HSE06 predicts that GeSi5N8 (space group I-4) has a theoretical maximum gap around the Fermi energy of 5.128 eV and a theoretical E_LUMO − E_HOMO of 5.128 eV. vdW-DF-cx predicts that an ultrathin sheet of Pt3Se4Te2 (space group P3m1) (1 layer) (remark: doubtful) has an E_vac − EF of 4.8 eV. PBE gives neutral V_Ba in Ba2AlTaO6 (space group Fm-3m) (40-atom cell, from the pure elements) (remark: doubtful: it includes the strain energy of another functional's geometry) an E_f of 7.9 eV. PBE0@PBE predicts that a (010)-oriented BaSeS surface (space group Cc) (4.9 Å film) has a CBM depth below vacuum of 2.8 eV. PBE+D3(BJ) predicts that an ultrathin sheet of HfTe2 (space group P-3m1) (1 layer) has a cleavage energy Ecl of 0.5 J/m². rSCAN predicts that MgSnSb2 (space group R3m) has a DOS near EF (about ±0.4 eV) of 0.167 states/eV per atom. PBEsol predicts that D03 Mg3Pr (remark: not the ground state) has a maximum site-projected spin moment of 2.213 μ_B. PET-OMat-S+D3(BJ) (machine-learned potential) predicts that an ultrathin sheet of Mo2Se3Te (space group Cm) (1 layer) has a cleavage energy Ecl of 0.6 J/m². PBEsol gives Cu substituting for Mg in orthorhombic MgSiN2 (space group Pna21) (1 in 8) a total magnetic moment per cell of 0.999 μ_B and a maximum site-projected spin moment of 0.452 μ_B. PBE gives a (001)-oriented B20 MnSi surface (space group P213) (4.5 Å film) a theoretical VBM–CBM gap of 0.0 eV. As measured, bulk MnSi (P213) has a band gap of 0 eV (a metal, no gap). r2SCAN predicts that In_Ge (site 6 of 6) in Sn2Ge3 (space group Cm) (1 in 18) (remark: doubtful: it includes the strain energy of another functional's geometry) has a substitution energy E_sub of 0.4 eV. PBEsol predicts that neutral V_Ti in BaPbTi2O6 (space group P4mm) (30-atom cell) has an avg. 1NN radial relaxation around the defect (+ outward, − inward) of 0.244 angstrom and a maximum host-atom displacement Δr_max of 1.310 angstrom.